Mg3InGa7 (Cmcm, orthorhombic); r2SCAN; number of 5s electrons per indium atom in filled states 1.2; occupied In 5s band center relative to the Fermi level -5.53 eV; number of 5p electrons per indium atom in filled states 2.3; occupied In 5p band center relative to the Fermi level -3.07 eV; number of 4s electrons per gallium atom in filled states 1.2; occupied Ga 4s band center relative to the Fermi level -6.16 eV
Ca3LaCo8P8 (P4/mmm, tetragonal); r2SCAN; mean atomic volume 15 Å³/atom
Ta2PdSe2S4 (C2/m, monoclinic); r2SCAN+rVV10; shortest Pd–S bond length 2.34 Å; shortest Pd–Se bond length 2.46 Å; shortest Ta–S bond length 2.48 Å
LiNb3O8 (P21/c, monoclinic); r2SCAN; hole effective mass at 5° from the c* axis 3.4 mₑ; hole effective mass along b 4.2 mₑ; valence-band hole effective mass at an angle of 5° to a 13 mₑ
Y4MgZn2Ga (R-3m, rhombohedral); r2SCAN; electric field gradient Vzz at Mg -0.34 ×10²¹ V/m²; Mg-site field-gradient asymmetry parameter 0.00; unsigned quadrupole coupling constant (QCC) of Mg 1.62 MHz; Mg NQR frequency ν_NQR (highest line) 0.487 MHz; electric field gradient Vzz at Zn 1.14 ×10²¹ V/m²; Zn-site field-gradient asymmetry parameter 0.00
NbCoAl2 (P4/mmm, tetragonal); r2SCAN; shortest Co–Al bond length 2.45 Å; Nb–Nb nearest-neighbor distance 2.87 Å
SrHgNpBr6 (P312, trigonal); r2SCAN+rVV10; unsigned quadrupole coupling constant (QCC) of Br 69.8 MHz; Br NQR frequency ν_NQR (highest line) 38.1 MHz
Ag2AuZn4 (Cmmm, orthorhombic); r2SCAN; elastic stiffness C11 125 GPa; elastic stiffness C12 96.4 GPa; elastic stiffness C13 87.1 GPa; elastic stiffness C22 175 GPa; elastic stiffness C23 58.9 GPa; elastic stiffness C33 143 GPa
Mg3Ag4Zn (I4/mmm, tetragonal); r2SCAN; number of 4d electrons per silver atom in filled states 9.9; occupied Ag 4d band center relative to the Fermi level -5.39 eV; number of 3d electrons per zinc atom in filled states 10; occupied Zn 3d band center relative to the Fermi level -7.62 eV
La8BiSb5 (I-4, tetragonal); r2SCAN+rVV10; elastic stiffness C16 0.5 GPa
Fe4Rh4Pd5 (I4/m, tetragonal); r2SCAN; mean atomic volume 14 Å³/atom
Ac3Al2VO9 (P-3m1, trigonal); r2SCAN+U; energy separation to the next valence band of the same spin 0.03 eV
Y7PBr12 (R-3, rhombohedral); r2SCAN+rVV10; shortest Y–P bond length 2.60 Å; shortest Y–Br bond length 2.83 Å
TlLaI (R-3m, rhombohedral); r2SCAN shifted to the HSE06 gap + spin-orbit coupling; refractive index n (λ → ∞) 3.55; high-frequency relative permittivity 12.6; n at 589 nm 3.54; zero-frequency electronic birefringence Δn(0) 0.439; double refraction for 589 nm light 0.276; direct absorption edge (α = 1 μm⁻¹) 0.99 eV
Ca2MgPt4Ge3 (P-4m2, tetragonal); r2SCAN; product of resistivity and electron mean free path along the least favourable axis 27.3 ×10⁻¹⁶ Ω m²
C22H28N2O4 (P-1, triclinic); r2SCAN+rVV10; computed direct gap Eg^dir 2.77 eV